Computed values

single Y adatom on the Au(100) surface | transition-state theory on r2SCAN+rVV10 (remark: this method missed its lab check on barriers; the adatom is metastable, as it's lower once it enters or rearranges the surface) | rate per path of hopping in the easiest direction (25 °C): 0.33 s⁻¹ | rate per path of hopping in the easiest direction (100 °C): 130 s⁻¹ | rate per path of hopping in the easiest direction (250 °C): 120000 s⁻¹ | rate per path of hopping in the easiest direction (400 °C): 5.1e+06 s⁻¹
zinc-blende SiGe, P–P complex (P_Si–P_Ge), an ordered alloy, charge +1, spin 1/2, about C3v symmetry, nucleus: P with 3 Ge at 2.38 Å and 1 P at 2.68 Å, part of the defect and with the most spin | PBEsol on HSE06 geometries | net spin on the atom (in its Voronoi cell): 0.250 electrons
ZnO(0001) (wurtzite, hydroxylated, 5.6 bridging OH/nm²), surface Zn atom (bonded to 3 O, and to N of the adsorbate; 1.2 Å below the adsorbate-free surface's top heavy atom; one of 2 alike) beside the adsorbed product of the step O-H* + Hf(NMe2)4 → O-Hf(NMe2)3* + HNMe2, surface coverage 0.92 nm⁻² | r2SCAN+rVV10 (remark: the slab has an unscreened polarization field; the product may have lower forms) | shortest bond length Zn-O: 1.98 Å | longest bond length Zn-O: 2.01 Å | bond length Zn-N (to the adsorbate): 2.05 Å
single Ga adatom on the Ni(100) surface | transition-state theory on RPBE (remark: the same calculation in r2SCAN+rVV10 missed its lab check on barriers; the prefactor is assumed, and may be tenfold off) | rate per path of exchange with a surface atom (25 °C): 0.00025 s⁻¹ | rate per path of exchange with a surface atom (100 °C): 0.47 s⁻¹ | rate per path of exchange with a surface atom (250 °C): 2500 s⁻¹ | rate per path of exchange with a surface atom (400 °C): 290000 s⁻¹
HfO2:Al (Pca2₁, 12.5% cation-site substitution, 3.12% of O sites vacant for charge balance), Hf28Al4O62 SQS supercell, one configuration, matched to the polar phase's (001) plane at -2% biaxial strain, own lowest-energy orientation | GGA-PBEsol (remark: not checked against measurements) | shortest edge of the pseudocubic cell: 4.877 Å | middle edge of the pseudocubic cell: 5.139 Å | longest edge of the pseudocubic cell: 5.275 Å
titanium (Ti) [P63/mmc], ruthenium impurity atoms dissolved | PBEsol on r2SCAN geometries (remark: the same calculation in r2SCAN missed its lab check) | equilibrium activation energy of diffusion as an interstitial, from its most stable site: 1.57 eV
hexagonal La2O3 [P-3m1], Cr on La's site, charge 0, spin 3/2, about Cs symmetry, nucleus: O with 1 Cr at 1.86 Å and 3 La at 2.37 to 2.39 Å, 1.86 Å from the atom with the most spin | DD-PBE0 on HSE06 geometries | isotropic ¹⁷O hyperfine coupling a: 1.12 MHz | axial ¹⁷O hyperfine coupling b (A∥ = a + 2b): 3.56 MHz | quadrupole coupling eQVzz/h of ¹⁷O: -3.45 MHz | net spin on the atom (in its Voronoi cell): 0.036 electrons
gallium(III) nitride (GaN), H–Fe complex (H_i–Fe_Ga), μ_tot(q = +1) = 5 μB, μ_tot(q = 0) = 4 μB, q = 0 in a metastable atomic configuration | r2SCAN meta-GGA (remark: such values missed their lab check) | emission width at 0 K (hole capture at charge 0): 0.34 eV
amorphous Si3N4 with 4.3 NH2/nm² and 4.3 NH/nm², gain peak (mostly the symmetric N-H stretch of hydrogen-bonded NH2 bonded to Si) in the infrared difference spectrum (after less before, reacting groups only, field normal to the surface, 20 cm-1 line width) of the step N-H* + HfCl4 → N-HfCl3* + HCl, A_cell = 1.2 nm² | r2SCAN+rVV10 (remark: not checked against measurements; one small patch, and a learned potential made the glass; the product may have lower forms) | infrared intensity gained (per cell, as that of one line of the same height): 35 km/mol
monoclinic hafnium dioxide, H–La complex (H_i–La_Hf), most favourable atomic arrangement for each defect charge | HSE06 hybrid DFT (remark: not checked against measurements) | lowest principal value of the elastic dipole (positive if it expands the crystal) (charge -2, Fermi level at the valence band top): 15.4 eV | middle principal value of the elastic dipole (positive if it expands the crystal) (charge -2, Fermi level at the valence band top): 18.1 eV | highest principal value of the elastic dipole (positive if it expands the crystal) (charge -2, Fermi level at the valence band top): 27.3 eV
reaction H2O* + O* → 2 OH* on Al/Rh-terminated RhAl(110) precovered with 6.9 Al(CH3) per nm², lateral cell area: 1.01 nm² | harmonic transition-state theory on r2SCAN+rVV10//rev-vdW-DF2 (remark: the same calculation in rev-vdW-DF2 missed its lab check on clean surfaces' barriers; an adsorbed state may be short-lived; the surface itself rearranges; the layer rearranges into a higher form than its reference, and a lower one may exist) | log10 of the forward rate constant in s⁻¹ (200 °C, per site at unit coverages): 4.2 | log10 of the forward rate constant in s⁻¹ (300 °C, per site at unit coverages): 5.1 | log10 of the forward rate constant in s⁻¹ (400 °C, per site at unit coverages): 5.8
disilicon dinitride oxide (Si2N2O) [Cmc21], P replacing Si (P_Si), total magnetization (μB): 1 for q = 0, 0 for q = -1 | DD-r2SCAN (remark: one charge is never the lowest (negative U); it has rearranged away from the named sites; such values missed their lab check) | vertical emission energy if radiative (electron capture at charge 0): 0.44 eV | vertical photoionization energy (electron release from charge -1): 5.87 eV | vertical emission energy if radiative (hole capture at charge -1): 2.17 eV | vertical photoionization energy (hole release from charge 0): 7.61 eV
OH-covered bixbyite In2O3(111), bridging OH site density 3.4 per nm², reaction O-SnBr3* + H2O → O-SnBr2(OH)* + HBr (co-reactant's ligand exchange; following O-H* + SnBr4 → O-SnBr3* + HBr; the grafted Sn is bonded to one O and one OH of the surface), lateral cell area of 1.78 nm² | transition-state theory on HSE06-D3(BJ)//r2SCAN+rVV10 (remark: r2SCAN+rVV10 missed its lab check on barriers; a higher saddle may lie on the way; a lower path may exist; the barrier may be largely the molecule's release from another site; the products lie above the transition state) | log10 of the rate of crossing the barrier in s⁻¹ (from the gas at 1 Torr, per free site, 200 °C): -2.4 | log10 of the rate of crossing the barrier in s⁻¹ (from the gas at 1 Torr, per free site, 300 °C): -1.4 | log10 of the rate of crossing the barrier in s⁻¹ (from the gas at 1 Torr, per free site, 400 °C): -0.7 | log10 of the rate constant of crossing the barrier in s⁻¹ (from the adsorbed state, 100 °C): -5.8 | log10 of the rate constant of crossing the barrier in s⁻¹ (from the adsorbed state, 200 °C): -1.6 | log10 of the rate constant of crossing the barrier in s⁻¹ (from the adsorbed state, 300 °C): 1.1
Mo:MgZnO2 (Pmc2₁) at [Mo] = 6.6×10²⁰ cm⁻³, i.e. 3.12% of the Mg sites, ordered alloy, periodic array of neutral dopants, at the undoped r2SCAN lattice, site symmetry 1, no spin-orbit coupling | LAK on r2SCAN geometries (remark: not checked against measurements; another form is close in energy, and other methods may prefer it) | Fermi level above the conduction band edge (undoped host with as many electrons in rigid bands): 0.740 eV | density of states at the Fermi level (undoped host with as many electrons in rigid bands): 1.6e+21 per eV per cm³
NiSi2 [Fm-3m], N trapped at a vacancy of Si | r2SCAN meta-GGA (remark: not checked against measurements) | log10 of the vacancies per host atom needed to trap half of the N (100 °C): -3.4 | log10 of the vacancies per host atom needed to trap half of the N (400 °C): -2.0 | log10 of the vacancies per host atom needed to trap half of the N (800 °C): -1.4
α-cristobalite SiO2(101) surface with 4.9 single silanol groups per nm², loss peak (mostly the O-H stretch of OH bonded to Ru and Si) in the infrared difference spectrum (after less before, reacting groups only, field normal to the surface, 20 cm-1 line width) of the step O-Ru(C5H5)* + H2O → O-Ru(OH)* + CpH (earlier: RuCp2 binds at O-H and loses Cp as CpH), A_cell = 1.6 nm² | r2SCAN+rVV10 (remark: such values missed their lab check in r2SCAN+rVV10; the product may have lower forms) | harmonic wavenumber: 3784 cm-1